Calculated properties

Task: estimate the HSE06 on r²SCAN geometries result for InSb (F-43m) at a substitutional Be doping level of 4.5×10²⁰ cm⁻³ (In-site dopant fraction x = 3.12%) (ordered neutral dopants, r2SCAN+rVV10 lattice parameters of the pristine host, spin-orbit coupling neglected) (remark: this method missed its lab check).
Answer: rise of the absorption edge (undoped host with as many holes in rigid bands) 0.402 eV, optical effective mass (undoped host with as many holes in rigid bands) 0.370 m_e and unscreened plasma energy (undoped host with as many holes in rigid bands) 1.30 eV

Q: What does DFT (r2SCAN) give for bulk GaSb (F-43m) in which Zn substitutes for 6.25% of the Ga (N_Zn = 1.1×10²¹ cm⁻³) (ordered neutral dopants, r2SCAN+rVV10 lattice parameters of the pristine host, spin-orbit coupling neglected) (remark: the same calculation in HSE06 missed its lab check)?
A: The rise of the absorption edge is 0.714 eV, the optical effective mass of the holes is 0.349 m_e and the unscreened plasma energy is 2.08 eV.

Task: estimate the HSE06 on r²SCAN geometries result for bulk ZnTe (F-43m) in which P substitutes for 6.25% of the Te (N_P = 1.1×10²¹ cm⁻³) (ordered neutral dopants, r2SCAN+rVV10 lattice parameters of the pristine host, spin-orbit coupling neglected) (remark: this method missed its lab check).
Answer: rise of the absorption edge (undoped host with as many holes in rigid bands) 0.465 eV, optical effective mass (undoped host with as many holes in rigid bands) 0.533 m_e and unscreened plasma energy (undoped host with as many holes in rigid bands) 1.70 eV

Q: What does TASK on r²SCAN geometries give for InSb (F-43m) at a substitutional Si doping level of 4.5×10²⁰ cm⁻³ (In-site dopant fraction x = 3.12%) (ordered neutral dopants, r2SCAN+rVV10 lattice parameters of the pristine host, spin-orbit coupling neglected) (remark: the same calculation in HSE06 missed its lab check)?
A: The rise of the absorption edge (undoped host with as many electrons in rigid bands) is 1.089 eV, the optical effective mass (undoped host with as many electrons in rigid bands) is 0.192 m_e and the unscreened plasma energy (undoped host with as many electrons in rigid bands) is 1.80 eV.

Q: What does TASK on r²SCAN+rVV10 geometries give for 2H-phase MoTe2 (P63/mmc) with 6.25% substitution of Sb for Te (dopant density 1.6×10²¹ cm⁻³) (layered bulk, periodic dopants (q = 0), undoped r2SCAN+rVV10 cell, w/o SOC) (remark: the same calculation in HSE06 missed its lab check)?
A: The rise of the absorption edge (undoped host with as many holes in rigid bands) is 0.194 eV, the optical effective mass (undoped host with as many holes in rigid bands) is 1.26 m_e and the unscreened plasma energy (undoped host with as many holes in rigid bands) is 1.33 eV.

Q: What does HSE06 on r²SCAN geometries give for CdTe (F-43m) at a substitutional I doping level of 9.0×10²⁰ cm⁻³ (Te-site dopant fraction x = 6.25%) (ordered neutral dopants, r2SCAN+rVV10 lattice parameters of the pristine host, spin-orbit coupling neglected) (remark: this method missed its lab check)?
A: The rise of the absorption edge (undoped host with as many electrons in rigid bands) is 1.327 eV, the optical effective mass (undoped host with as many electrons in rigid bands) is 0.359 m_e and the unscreened plasma energy (undoped host with as many electrons in rigid bands) is 1.86 eV.

Task: estimate the DFT (r2SCAN) result for MgZnO2 (Pmc2₁) with H replacing 1.56% of the O atoms, a dopant density of 6.6×10²⁰ cm⁻³ (ordered alloy, periodic array of neutral dopants, site beside 2 Mg and 2 Zn, at the undoped r2SCAN lattice, site symmetry m, no spin-orbit coupling) (remark: the same calculation in HSE06 missed its lab check; another form is close in energy, and other methods may prefer it).
Answer: rise of the absorption edge (undoped host with as many electrons in rigid bands) 0.760 eV, optical effective mass (undoped host with as many electrons in rigid bands) 0.439 m_e and unscreened plasma energy (undoped host with as many electrons in rigid bands) 1.44 eV

Q: What does DFT (r2SCAN) give for O-doped AlN (P63mc, 1.39% of N sites substituted, 6.7×10²⁰ cm⁻³) (periodic charge-neutral doping, pristine r2SCAN lattice constants, SOC not included) (remark: the same calculation in HSE06 missed its lab check; the sampled k-points may miss some valleys)?
A: The rise of the absorption edge (undoped host with as many electrons in jellium) is 0.804 eV, the optical effective mass (undoped host with as many electrons in jellium) is 0.451 m_e and the unscreened plasma energy (undoped host with as many electrons in jellium) is 1.43 eV.